First-principles data

Crystal, Functional, Remark, Activation barrier from the separately adsorbed reactants [eV]
ε-TaN(10-11) surface reaction TaNCl2(ad) + H(ad) → TaNCl(ad) + HCl(ad) (N termination), rev-vdW-DF2, "this method missed its lab check; only an estimate, as no saddle converged; a reactant or product has no intact minimum", 4.00